1. rhombohedral CdGaAsS [R3m], Ga-on-Cd antisite defect: DFT-HSE06 E(0/+) - E_VBM 1.39 eV, E_CBM - E(0/+) 0.00 eV
2. cristobalite-like GeSe2 [I-42d], As dopant on a Se site: DFT-HSE06 E(0/+) - E_VBM 0.45 eV, E_CBM - E(0/+) 2.01 eV, E(−/0) - E_VBM 1.38 eV, E_CBM - E(−/0) 1.08 eV